According to revTPSS, Al3InSe4 (space group P63mc, hexagonal) (at 1.5 GPa) has a computed E_gap of 0.99 eV.
According to DFT (r2SCAN), NaMgAu2In2 (space group P-3m1) has a computed E_gap of 0.00 eV.
At the DFT-PBEsol level, Ta4Zr2C3 (space group P31m) shows a computed E_gap of 0.00 eV.
At the WC level, Ru2Rh3Al5 (space group P4/mmm) shows a computed E_gap of 0.00 eV.
According to SCAN+rVV10, Co2RuNb (space group P4/mmm, tetragonal) (+3% [001]/[110] shear strain) has a computed E_gap of 0.00 eV.
At the DFT (r2SCAN) level, brookite TiO2 (space group Pbca, orthorhombic) (uniaxial strain ∥ [001]: -1.6%) shows a computed E_gap of 2.72 eV. When unstrained TiO2 (brookite, Pbca) is measured, the band gap is 3.2 eV.
At the hybrid DFT (HSE06) level, Pb2AlLaMg (space group P3m1, trigonal) shows a computed E_gap of 0.00 eV.
According to hybrid DFT (HSE06), Pt2Nb2Ca (space group I4/mmm, tetragonal) has a computed E_gap of 0.00 eV.